First-principles data

At the DFT-HSE06 level, a cadmium-for-gallium substitution in monoclinic Y2GaSnGe in P21/m (1 in 6) shows a substitution energy E_sub of 1.1 eV.
According to DFT (LDA), the (100) surface of SrRh2Al2 in P4/nmm (6.5 Å film) has a work function Φ of 3.5 eV.
At the OFR2 level, a rhodium-for-silicon substitution in trigonal TaSi2 in P3112 (1 in 18) shows a D(E) averaged from about 0.4 eV below to about 0.4 eV above E_F of 0.357 states/eV per atom.
According to PET-OMat-S (machine-learned potential), a neutral lanthanum-on-aluminum antisite defect (site 1 of 3) in tetragonal La2AgCu3Al4 in P-4m2 (30-atom cell, from the pure elements) has a formation energy of 1.6 eV.